Calculated properties

When Cd$_4$S$_3$Se [Pmm2] is calculated with MACE-MPA-0 (machine-learned potential), the lowest q = 0 optical phonon frequency ν$_{opt}$ (minus sign if imaginary) is 37.55 cm⁻¹. When TaNbC$_2$ [P$\bar{6}$] (+2.4% biaxial strain parallel to (0001)) is calculated with r²SCAN, the calculated E$_g$ is 0.00 eV.